Simulation summary

YSc5SiSe3S2 [#8] by WC -> average DOS within approximately ±0.4 eV of the Fermi level 0.461 states/eV per atom
Zr4TlCdC2 [P-6m2] by rSCAN -> average DOS within approximately ±0.2 eV of the Fermi level 0.515 states/eV per atom
WNi5PtCu5 [#8], under 5 GPa pressure by EAM (force field) (remark: doubtful: it relaxed to a cell whose proportions differ from the given one's by over 8%) -> volume 11.4 Å^3/atom
ZrRuSi [#46] by GGA-PBEsol -> average DOS within approximately ±0.4 eV of the Fermi level 0.418 states/eV per atom, total energy with respect to the P-62m structure -4.60 meV atom⁻¹
TiS2 (titanium disulfide), two-dimensional structure, under an in-plane biaxial strain of +2% by GGA-PBEsol -> E_strain 7.373 meV atom⁻¹, average in-plane stress (tensile positive) 1.745 N/m
Zr2Al3 [#43] by MS-B86bl -> average DOS within approximately ±0.2 eV of the Fermi level 0.539 states/eV per atom
KYHfTiO6 [F-43m], at 4 GPa by r²SCAN -> volume 12.3 Å^3/atom
MoPtTi [Cmmm] by SevenNet-l3i5 (machine-learned potential) (remark: doubtful: it relaxed to a cell whose proportions differ from the given one's by over 8%) -> Hill shear modulus 50.20 GPa, Hill-averaged Young's modulus 139.5 GPa, Poisson's ratio νH in the Hill approximation 0.389, vL (polycrystal) 4.814 km/s, transverse acoustic velocity vT in polycrystalline form 2.051 km/s, elastic-constant Debye temperature TD 275.6 K